{"compound": "reaction Ta((CH3)3CNH)N* → TaN* + (CH3)3CNH* on N-terminated ε-TaN(10-11)", "method": "rev-vdW-DF2", "remark": "this method puts whole depositions too far uphill", "reaction energy for separately adsorbed reactants and products [eV]": -0.01}
{"compound": "bare GaN(10-10)", "system": "etch step HCl(g) → Cl (on 1 Ga) + H (on 1 N) (HCl splitting its H-Cl bond, starting over Ga and N), 0.99 nm² cell", "method": "RPBE//r2SCAN+rVV10", "remark": "not checked against measurements", "energy of reaction (infinitely separated reactants to product) [eV]": -2.49}
{"compound": "amorphous MoO3 with 4.1 OH per nm² (a model of molybdenum's native oxide)", "system": "reaction [C4H9S]* + Hf(NMe2)4 → NMe2* + [C4H9S]Hf(NMe2)3 (Hf(NMe2)4 = tetrakis(dimethylamido)hafnium) at a full inhibitor layer of butanethiol (bound by BuSH + OH* → C4H9S* + H2O; 4.1 per nm²), less one molecule per cell,, 1.46 nm² cell", "method": "r2SCAN+rVV10", "remark": "not checked against measurements; in the adsorbed product the ligand only bridges to the surface; one patch of a glass that a learned potential made", "E(adsorbed products) − E(separated reactants) [eV]": -0.53}
{"compound": "Al(CH3)2Cl2_ads → Al(CH3)2Cl_ads + Cl_ads on aluminum-terminated Al3Ti(110)", "method": "RPBE//rev-vdW-DF2", "remark": "this method puts whole depositions too far uphill; an adsorbate has partly split", "reaction energy for separately adsorbed reactants and products [eV]": 0.37}
{"compound": "elementary step Co(cyclo-CCHCHCHCH)(CO)2* → Co(CO)2* + cyclo-CCHCHCHCH* on CoAl(110) (Al/Co-terminated)", "method": "RPBE//rev-vdW-DF2", "remark": "this method puts whole depositions too far uphill", "reaction energy for separately adsorbed reactants and products [eV]": 0.51}
{"compound": "surface reaction BF* + H* → HF* + B* on the Mo(110) surface", "method": "r2SCAN+rVV10//rev-vdW-DF2", "remark": "not checked against measurements", "reaction energy for separately adsorbed reactants and products [eV]": 2.07}
{"compound": "reaction Ni(EtCp)2* + H* → Ni(EtCp)* + EtCpH* on Al/Ni-terminated NiAl(110)", "system": "EtCpH: 1-ethylcyclopentadiene", "method": "optB88-vdW//rev-vdW-DF2", "remark": "this method puts whole depositions too far uphill", "reaction energy for separately adsorbed reactants and products [eV]": -1.49}
{"compound": "clean Ru(0001)", "system": "reaction WF6 → WF5* + F*, lateral cell area: 1.01 nm²", "method": "RPBE//r2SCAN+rVV10", "remark": "not checked against measurements", "reaction energy from the separated reactants to the adsorbed products, with the surface annealed [eV]": 0.73}
{"compound": "bare TiN(100) slab", "system": "reaction [C4H10O3Si]H* + MoO2Cl2 → [C4H10O3Si]MoOCl2(OH)* at a full inhibitor layer of butyltrihydroxysilane (bound by Si(nBu)(OH)3 → SiC4H11O3* + ½ H2; 5.6 per nm²), less one molecule per cell,, lateral cell area: 1.78 nm²", "method": "r2SCAN+rVV10", "remark": "not checked against measurements", "E(adsorbed products) − E(separated reactants) [eV]": -2.05}
{"compound": "decomposition of adsorbed CH2CN to adsorbed CH2 and adsorbed CN on Co/Si-terminated CoSi(100)", "method": "optB88-vdW//rev-vdW-DF2", "remark": "not checked against measurements", "reaction energy for separately adsorbed reactants and products [eV]": 0.33}
{"compound": "clean Ge(001)-(2×1) surface", "system": "reaction Si (adatom) + Ge (top layer) → Si (top layer) + Ge (adatom) (an adatom's exchange into the top layer), 2.56 nm² slab cell", "method": "r2SCAN+rVV10", "remark": "not checked against measurements", "energy of reaction [eV]": -0.11, "reaction energy to the product at the most stable site found [eV]": -0.28}
{"compound": "α-cristobalite SiO2(101) with 4.9 Q3 silanols (single Si-OH) per nm²", "system": "reaction O-Mo(NMe2)3* → O-MoH(NMe2)2* + MeN=CH2 (β-hydride elimination; following O-H* + Mo(NMe2)4 → O-Mo(NMe2)3* + HNMe2; the grafted Mo is bonded to one O of the surface), 1.63 nm² slab cell", "method": "HSE06-D3(BJ)//r2SCAN+rVV10", "remark": "not checked against measurements; a structure isn't fully relaxed", "reaction energy with products at infinite separation [eV]": 2.15, "product desorption energy [eV]": 1.22}
{"compound": "the reaction CH3CH* → CH3C* + H* on Si-terminated HfSi(210) (axes b < c < a)", "method": "RPBE//rev-vdW-DF2", "remark": "not checked against measurements", "reaction energy for separately adsorbed reactants and products [eV]": 0.45}
{"compound": "the reaction Ti(CH3CH(CH3)O)* → Ti* + CH3CH(CH3)O* on Si-terminated C54-TiSi2(111)", "method": "r2SCAN+rVV10//rev-vdW-DF2", "remark": "this method puts whole depositions too far uphill", "reaction energy for separately adsorbed reactants and products [eV]": 0.85}
{"compound": "AlN(0001), with NH2 on three in four of the top Al atoms and NH3 on the rest, carrying the product of Ru(tmm)(CO)3 → Ru(tmm)(CO)2* + CO", "system": "reaction Ru(tmm)(CO)2* + H2 → RuH(CO)2(tmm·H)* (and then RuC6H8O2 leaves to the gas), lateral cell area: 1.00 nm²", "method": "HSE06-D3(BJ)//r2SCAN+rVV10", "remark": "not checked against measurements; the polar slab has an unscreened field; the precursor's own reaction is doubtful", "reaction energy from the separated reactants to the adsorbed products, with the surface annealed [eV]": -0.70, "reaction energy between isolated reactants and isolated products, surface annealed [eV]": -0.08, "by-product desorption energy [eV]": 0.62}
{"compound": "hydrogenated amorphous silicon nitride (SiN:H) with 20% H (modelled as Si44N62H26)", "system": "reaction Si-H + HBr → Si-Br + H2 of one molecule with one Si-H bond, at one 1.48 Å bond picked for a low product, with the attacked Si bonded to 1 H and 3 N, and the leaving H to 1 Si", "method": "r2SCAN+rVV10", "remark": "this method missed its lab check on reaction energies; the glass is a bond-switching model", "ΔEr (free gas + empty glass → reacted glass + free gaseous byproduct, < 0 if favorable) [eV]": -1.20}
{"compound": "the reaction SiI* + H* → HI* + Si* on Si-terminated TiSi(210) (axes b < c < a)", "method": "rev-vdW-DF2", "remark": "not checked against measurements", "reaction energy for separately adsorbed reactants and products [eV]": 0.95}
{"compound": "bare W(110)", "system": "reaction Hf(MeCp)2Me2 → Hf(MeCp)Me2* + MeCp* (Hf(MeCp)2Me2 = dimethylbis(methylcyclopentadienyl)hafnium), 1.13 nm² cell", "method": "r2SCAN+rVV10", "remark": "not checked against measurements; other bonds change too", "E(adsorbed products) − E(separated reactants) [eV]": -2.47}
{"compound": "Si2H6* + I* → SiH3SiH2* + HI* on Si-terminated tetragonal MoSi2(112)", "method": "optB88-vdW//rev-vdW-DF2", "remark": "not checked against measurements", "reaction energy for separately adsorbed reactants and products [eV]": 0.67}
{"compound": "Si27C18O45H54 model of organosilicate glass (SiCOH) with a methyl-to-silicon ratio of 2:3", "system": "reaction Si-O + HBr → Si-Br + H-O of one molecule with one Si-O bond, mean value for 3 representative bonds", "method": "r2SCAN on r2SCAN+rVV10 geometries", "remark": "the same calculation in r2SCAN+rVV10 missed its lab check on reaction energies; the glass is a bond-switching model", "reaction energy ΔE referenced to the isolated molecule and the bare glass, negative if favorable [eV]": 0.84}
{"compound": "scission of SiH2* into SiH* and H* on the (011) face of PtSi terminated by Si (axes b < a < c)", "method": "rev-vdW-DF2", "remark": "not checked against measurements", "reaction energy for separately adsorbed reactants and products [eV]": -0.39}
{"compound": "the reaction ZnCl2* → ZnCl* + Cl* on Rh(111) precovered with 11.9 Zn per nm²", "system": "1.01 nm² cell", "method": "rev-vdW-DF2", "remark": "this method puts whole depositions too far uphill; the surface itself rearranges; an adsorbed state may be short-lived; the layer rearranges into a higher form than its reference, and a lower one may exist", "reaction energy for separately adsorbed reactants and products [eV]": -0.10}
{"compound": "CH3CH2CH2CH3_ads → CH3CH2CH2CH2_ads + H_ads on aluminum-terminated RuAl(100)", "method": "r2SCAN+rVV10//rev-vdW-DF2", "remark": "not checked against measurements", "reaction energy for separately adsorbed reactants and products [eV]": 0.33}
{"compound": "reaction Al(CH3CH(CH2)CH3)(hfac)* → Al(hfac)* + CH3CH(CH2)CH3* on Al-terminated θ-CuAl2(001)", "system": "hfac: hexafluoroacetylacetonate", "method": "optB88-vdW//rev-vdW-DF2", "remark": "this method puts whole depositions too far uphill", "reaction energy for separately adsorbed reactants and products [eV]": 1.02}